adsorbed TiF4 on N/Ti-terminated TiN(100) / detailed balance with unit sticking on optB88-vdW//rev-vdW-DF2 (remark: the same calculation in rev-vdW-DF2 missed its lab check on binding energies) / base-10 logarithm of the desorption rate constant in s⁻¹ at 200 °C -16.1 / base-10 logarithm of the desorption rate constant in s⁻¹ at 300 °C -10.2 / base-10 logarithm of the desorption rate constant in s⁻¹ at 400 °C -6.1
monoclinic HfO2, carbon incorporated on the hafnium sublattice, relaxed off-site C, interstitial–vacancy-like configuration, defect charge -4 / HSE06 hybrid DFT / smallest eigenvalue of the on-site force-constant matrix of C 13.2 eV/Å² / intermediate principal on-site spring constant k_mid of carbon 24.9 eV/Å² / on-site force constant of C along the stiffest direction 36.1 eV/Å²
substitutional Ru impurity at a lattice site 4.4 Å beneath the (110) surface of W / RPBE on rescaled rev-vdW-DF2 geometries (remark: the same calculation in rev-vdW-DF2 missed its lab check on pure metals) / reaction energy ΔE for host + Ru(s) → Ru-substituted host + W(s) 0.76 eV
cubic In2O3, indium monovacancy complexed with gallium incorporated on the indium sublattice, charge 0, spin 1/2, on the In site with 6 O at a mean 2.19 Å and the In site with 6 O at a mean 2.19 Å, about C1 symmetry, nucleus: O with 1 O at 1.31 Å and 2 In at 2.44 to 2.47 Å, 1.31 Å from the atom with the most spin / r2SCAN on HSE06 geometries (remark: in a test radical the isotropic part was over 25% off the all-electron value) / ¹⁷O A_iso -68.9 MHz / ¹⁷O anisotropic HFCC A_aniso (A∥ = A_iso + 2A_aniso) -79.4 MHz
Si-O bond breaking by H2O in the water-solvated Si(OH)3-OSi(OH)3 cluster model of SiO2, 1 further explicit water, in pure water, associative path / LC-ωPBE-D3(BJ)/SMD//B3LYP-D4 (remark: this method missed its lab check; the change with temperature is unreliable) / log10 of the pseudo-first-order Eyring rate constant per bond in s⁻¹ at 80 °C in pure water -4.7 / log10 of the pseudo-first-order Eyring rate constant per bond in s⁻¹ at 160 °C in pure water -3.3
gaseous Hf(vinyl)(OMe)3⁻, doublet, anion of: trimethoxo(vinyl)hafnium / ωB97X-D3(BJ) (remark: the ion is at best metastable) / ZPE 4.454 eV
polar orthorhombic (Pca21) HfO2 with Sr on 3.12% of the cation sites and compensating vacancies on 1.56% of the O sites, film orientation (001), biaxial strain -2%, one Hf31SrO63 SQS, switching path: uniform, via Pbcm, oxygen through the cation planes / r2SCAN meta-GGA (remark: not checked against measurements) / polarisation switching barrier 152.4 meV per formula unit / ΔE between final and initial polarization states, E_final − E_initial, with dopants kept on their original sites -0.1 meV per formula unit / Ps = ΔP/2 along the c axis 65.5 μC cm⁻²
wurtzite Al0.67Sc0.33N with B on 16.7% of the cation sites, (0001) film at -2% biaxial strain, one quasi-random Al24Sc16B8N48 cell, uniform polarization reversal through the layered hexagonal structure / HSE06 on r2SCAN+rVV10 geometries (remark: not checked against measurements) / polarisation switching barrier 293.2 meV per formula unit
the fifth transition state in the aqueous cleavage of the Si-N bond of Si(NH2)3-NHSiH3 (a cluster model of silicon nitride) by acetic acid, 3 further explicit waters, etchant at 1 mol/L, associative path; at this point: H transfer / ωB97M-V/SMD//B3LYP-D4 / WBI of the Si–N bond to the leaving group 0.41 / q_IAO(central Si) 1.70 e / IAO partial charge of the leaving nitrogen atom -0.92 e
GaAs [F-43m], in shear on (110) along [1-10], other stresses relaxed / RPBE / true (Cauchy) shear stress when sheared by 1.4% 0.39 GPa / true (Cauchy) shear stress when sheared by 3.5% 0.98 GPa / true (Cauchy) shear stress when sheared by 7% 1.93 GPa / true (Cauchy) shear stress when sheared by 10.5% 2.83 GPa / true (Cauchy) shear stress when sheared by 14% 3.66 GPa / true (Cauchy) shear stress when sheared by 17.5% 4.39 GPa
clean m-ZrO2(-111), surface O atom (bonded to 3 Zr, and to Hf of the adsorbate; 0.6 Å below the adsorbate-free surface's top heavy atom) beside the adsorbed product of the step Hf(NEtMe)4 → Hf(NEtMe)3* + NEtMe*, θ = 0.75 nm⁻² / r2SCAN+rVV10 (remark: the product may have lower forms) / minimum O–Zr bond length 2.27 Å / maximum O–Zr bond length 2.32 Å / length of the O-Hf bond to the adsorbed species 2.14 Å
elementary step CH3C(CH)NCHCHNC(CH3)CH3* → CH3C(CH)NCHCHNC(CH2)CH3* + H* at the Al/Ni-terminated (110) surface of NiAl / harmonic transition-state theory on r2SCAN+rVV10//rev-vdW-DF2 (remark: the same calculation in rev-vdW-DF2 missed its lab check on barriers) / log10 of the forward rate constant in s⁻¹ at 200 °C 5.0 / log10 of the forward rate constant in s⁻¹ at 300 °C 6.3 / log10 of the forward rate constant in s⁻¹ at 400 °C 7.2 / log10 of the reverse rate coefficient in s⁻¹ per surface site at 300 °C, for unit coverages of the reacting species 6.3